First-principles data

At the rev-vdW-DF2 level, CH3CC/Rh(111) shows a shortest bond from adsorbate C to surface Rh of 1.94 Å, a longest C-C bond length within the adsorbate of 1.50 Å and a C-H bond length within the adsorbate of 1.10 Å.